Simulation summary

| crystal | space group | method | formation energy from the elements [eV atom⁻¹] |
|---|---|---|---|
| Zr6Fe6Co16Al intermetallic | Fm-3m | r²SCAN | -0.25 |
| Rb2MgCrF6 | Pmc21 | r2SCAN+U | -3.21 |
| potassium mercury phosphide (KHgP) | P6_3/mmc | GGA-PBE | -0.31 |
| cesium manganese iodide (Cs2MnI4) | P2_1/m | r2SCAN+U+rVV10 | -1.41 |
| lithium strontium calcium fluoride (Li2SrCaF6) | R3 | HSE | -3.60 |
| Ni5In2Si4O16 | C2/m | r2SCAN+U | -2.14 |
| Mn2TiRuO6 | R-3 | r2SCAN+U | -2.19 |
| KRuO3 | Fd-3m | r²SCAN | -1.38 |
| lithium metavanadate | C2/c | r2SCAN+rVV10 | -2.50 |
| Ni2UO6 | P312 | r²SCAN | -1.98 |
| strontium gold phosphide (SrAuP) | P6_3/mmc | r2SCAN+rVV10 | -1.04 |
| lithium iron fluoride (Li3FeF5) | I4_1 | r2SCAN+U | -2.90 |
| rubidium iron chloride (RbFeCl3) | Cmmm | r2SCAN+U+rVV10 | -1.67 |
| silver nickel fluoride (Ag3Ni2F7) | C2/m | r2SCAN+U | -1.69 |
| WNiP | P-62m | GGA-PBE | -0.36 |
| Y2CuTe3Cl | P3m1 | r2SCAN+rVV10 | -1.44 |